Simulation summary

| Compound | Space group | System | Functional | Remark | Result |
|---|---|---|---|---|---|
| InGaZnO4 (R3m) with Y on 25% of the Zn sites (3.1×10²¹ cm⁻³) | - | crystal with Ga and Zn in separate layers, periodic array of neutral dopants, at the undoped r2SCAN lattice | r²SCAN | not checked against measurements | mean lattice strain Δa/a on cell relaxation 1.484 %; eigenstrain along the c axis 2.385 %; fractional change in lattice spacing normal to c if the supercell were relaxed 1.033 %; linear lattice dilation per unit dopant density 4.84 Å^3; calculated energy gap change attributable purely to doping-induced lattice strain -0.195 eV |
| a-InGaZnO4 (cooling rate 3 K/ps) | - | Ga atom (bonded to 4 O; 2.80 Å from the defect) at interstitial H (charge -1; as a hydroxyl; nearest metals Zn at 2.3 Å, Ga at 2.3 Å, In at 2.5 Å, Ga at 2.8 Å and In at 2.8 Å) | r²SCAN | not checked against measurements; a learned potential made the glass; it may ionize in a larger cell; metals trap two of the electrons, and in HSE06 such forms are almost never as stable as charge +1; without the cell's charged background, about 0.2 eV higher per unit of positive charge; with the core hole its sign may differ | Ga 1s BE shift (initial state only) vs. mean Ga BE of the defect-free film -0.20 eV; ΔEB(Ga 1s, initial state) with respect to the same site in the defect-free cell 0.03 eV |
| bare Cu(111) | - | O atom (bonded to 3 Cu of the surface) of adsorbed atomic O, coverage 1.14 per nm² | r²SCAN ΔSCF on r²SCAN+rVV10 geometries | - | O 1s BE (vs. EF, one-point calibration to experiment) 528.68 eV |
| clean (100) surface of TiN | - | bis(ethylcyclopentadienyl)ruthenium adsorbed on a full inhibitor layer of pivalic acid (bound by tBuCOOH → C5H9O2* + ½ H2; 3.9 per nm²), less one molecule per cell,, cell footprint 1.78 nm² | rev-vdW-DF2//r²SCAN+rVV10 | not checked against measurements; its electronic state is in doubt | adsorption energy for molecular (undissociated) adsorption, negative if favourable -0.52 eV |
| amorphous In-Ga-O with In:Ga = 1:5 | - | O atom (bonded to 2 Ga; to 3 Ga without the defect; 3.50 Å from the defect) at interstitial H (charge +1; as a hydroxyl; nearest metals Ga at 2.3 Å, Ga at 2.4 Å, Ga at 2.5 Å, Ga at 2.8 Å and Ga at 3.4 Å) | LAK on r²SCAN geometries | such values missed their lab check; a learned potential made the glass; includes a lasting rearrangement of the glass; the sign means little, as η is near 1 | electric quadrupole coupling constant C_Q of the O-17 nucleus 4.10 MHz |
| CuAu-I GaAlAs2 | - | Cr_Al defect, chemically ordered alloy | r²SCAN with HSE06 band edges | such peaks were too low in GaN; this method missed its lab check on levels | PL peak position for radiative hole capture by the -1 charge state 0.91 eV |
| amorphous Si3N4 with 4.3 NH2 and 4.3 NH per nm² | - | reacted Mo(CO)6 (turned into C6H2MoNO6 (with NH2 from the slab, on Si)), coverage 0.86 per nm² | r²SCAN on r²SCAN+rVV10 geometries | one small patch, and a learned potential made the glass; the surface is metastable, as it has a lower form; other products may be lower | change in the vacuum energy level from the adsorbate-free to the adsorbate-covered surface 1.44 eV |
| amorphous Al2O3 on amorphous In3GaZn2O8 | - | O vacancy with added 2 F (charge 0; 6.6 Å into the amorphous In3GaZn2O8 from the interface; nearest its centre are In at 1.2 Å, F at 1.4 Å and O at 2.1 Å) in a stack | PBEsol on HSE06 geometries | atoms' shifts narrowly missed their lab check; one small model of the interface; includes a wider rearrangement of the stack | defect-induced In 3d BE shift in the initial-state approximation (one atom, 2.8 Å from the defect center) -0.30 eV; defect-induced O 1s BE shift in the initial-state approximation (one atom, 2.9 Å from the defect center) 0.68 eV; defect-induced Zn 2p BE shift in the initial-state approximation (one atom, 3.0 Å from the defect center) -0.05 eV; defect-induced O 1s BE shift in the initial-state approximation (one atom, 3.3 Å from the defect center) -0.36 eV; defect-induced In 3d BE shift in the initial-state approximation (one atom, 3.3 Å from the defect center) 0.31 eV; defect-induced O 1s BE shift in the initial-state approximation (one atom, 3.4 Å from the defect center) -0.16 eV |
| gas-phase reaction ScBr3 → ScBr2 + Br | - | - | ωB97M-V//PBE0-D3(BJ) | not checked against measurements; unsure, as CCSD(T) disagrees | DH_298 (bond dissociation enthalpy) 407.7 kJ mol⁻¹; Gibbs free energy of reaction at 298 K and 1 bar 367 kJ mol⁻¹; Gibbs free energy of reaction at 500 K and 1 bar 337 kJ mol⁻¹; Gibbs free energy of reaction at 700 K and 1 bar 307 kJ mol⁻¹ |
| the gas-phase reaction Cr(CO)4 → Cr(CO)3 + CO | - | - | a collision-limit estimate on CCSD(T)//PBE0-D3(BJ) | not checked against measurements; a ground state's spin is unsure | upper bound on log10(k∞/s⁻¹) at 200 °C -0.8; upper bound on log10(k∞/s⁻¹) at 300 °C 2.8; upper bound on log10(k∞/s⁻¹) at 400 °C 5.4 |
| reaction Rh(MeCp)(chd)* → Rh(cyclo[C(CH2)CHCHCHCH])(chd)* + H* on Rh(111) | - | chd: 1,3-cyclohexadiene | harmonic transition-state theory on rev-vdW-DF2 | this method missed its lab check on barriers | log₁₀ of the forward rate constant kf (s⁻¹) at 200 °C 10.3; log₁₀ of the forward rate constant kf (s⁻¹) at 300 °C 10.7; log₁₀ of the forward rate constant kf (s⁻¹) at 400 °C 11.1; log10 of the reverse reaction rate per site in s⁻¹ at unit coverages and 300 °C -8.1; log10 of the reactive sticking coefficient at 300 °C 0.0 |
| a-In–Ga–Zn–O with cation ratio In:Ga:Zn = 1:1:2 | - | Ga atom (neighbours O at 1.85, 1.87 and 1.88 Å; H at 1.61 Å; nearest metal Zn at 2.85 Å; 1.61 Å from the defect) at an O vacancy holding one H (charge -1; as H on metal; the missing O was bonded to 1 Ga and 2 Zn; nearest metals Zn at 1.6 Å, Zn at 1.9 Å, Ga at 2.0 Å, Zn at 2.9 Å and Ga at 3.3 Å) | r²SCAN ΔSCF | not checked against measurements; a learned potential made the glass; it may ionize in a larger cell; metals trap two of the electrons, and in HSE06 such forms are almost never as stable as charge +1; without the cell's charged background, about 0.2 eV higher per unit of positive charge | Ga 2p XPS binding energy shift vs. the mean over Ga atoms in the defect-free film -0.17 eV |
| zinc-blende GaAs | F-43m | P on Ga's site, net spin 1 μB at charge +1 and 0 μB at charge 0, in a metastable form at charge 0 | HISS | the same atoms are lower as another defect; this method missed its lab check | E(1+/0) - E_VBM 1.23 eV; E_CBM - E(1+/0) 0.49 eV |
| gaseous Nb(NtBu) | - | name: (tert-butylimido)niobium | ωB97M-V//ωB97X-D3(BJ) | not checked against measurements | IE_v 6.27 eV; IE_ad 6.26 eV; electron affinity at the fixed neutral geometry 0.88 eV; EA_adiab 0.93 eV; anion vertical detachment energy 0.93 eV |
| clean Pt(111) | - | reaction MoCl5 → MoCl4* + Cl* at a full inhibitor layer of acetic acid (bound by AcOH → C2H3O2* + ½ H2; 7.2 per nm²), less one molecule per cell,, A = 1.67 nm², P = 10 Pa | transition-state theory on r²SCAN+rVV10 | not checked against measurements; each molecule is taken to wait as the bound ion; the adsorbed precursor is ionized, so this holds only at about one per cell; the inhibitors move aside, over an unknown barrier; the product can fall back, so it assumes a further step that takes 1 s; with estimated vibrations | log10 of the net rate per site in s⁻¹ at 250 °C, for this reaction in the absence of competing ones -14.0; log10 of the net rate per site in s⁻¹ at 400 °C, for this reaction in the absence of competing ones -12.6; log10 of the net rate per site in s⁻¹ at 550 °C, for this reaction in the absence of competing ones -12.7 |
| amorphous indium zinc oxide (5:1 In:Zn) with one O replaced by Cl | - | at an O site originally bonded to Zn at 2.04 Å, In at 2.27 Å, In at 2.32 Å, In at 2.43 Å, In at 2.53 Å | r²SCAN | a learned potential made the glass; not checked against measurements; one site in one model; in a larger cell the conduction band may take its electrons | E_CBM - E(1+/1−) -1.32 eV |